DFT results

- Mn3PtBe (space group R3m): DFT-r2SCAN largest atomic moment 3.76 μB, magnetisation 0.63 T, size of the spin polarisation at Fermi level 3 %
- ThPtGe (space group P63/mmc): DFT-r2SCAN formation energy -1.19 eV/atom
- BaAlNpN3 (space group Cmcm): DFT-r2SCAN density 7.11 g/cm³, energy above competing phases 95 meV/atom, cohesive energy 5.35 eV/atom
- Y2Fe3Ir (space group P63/mmc): DFT-PBE largest atomic moment 1.99 μB, magnetisation 0.00 T, size of the spin polarisation at Fermi level 0.0 %, lead of parallel spins over the best other order -9 meV per magnetic atom
- Zr2TiSi6 (space group Cmcm): DFT-PBE net magnetic moment 0.00 μB/atom
- RaTiF6 (space group Fm-3m): DFT-HSE06 formation energy -3.79 eV/atom
- NaF·3H2O (space group Imm2): r2SCAN+rVV10 formation energy -1.38 eV/atom
- Rb2SiBr6 (space group Fm-3m): r2SCAN+rVV10 net magnetic moment 0.00 μB/atom
- CdI2-type vanadium(II) bromide (space group P-3m1): DFT-r2SCAN density 4.36 g/cm³, energy above competing phases -184 meV/atom, cohesive energy 3.74 eV/atom; vs lab value: density = 4.58 g/cm³ (hexagonal), cohesive energy = 3.81 eV per atom (heats of formation)
- Na3BiS3 (space group R3c): DFT-PBE formation energy -0.88 eV/atom
- ordered Na0.75Li0.25Cl (space group Pm-3m): DFT-r2SCAN formation energy -2.07 eV/atom
- ScFe6P4 (space group P-6m2): DFT-r2SCAN volume 12.0 Å³/atom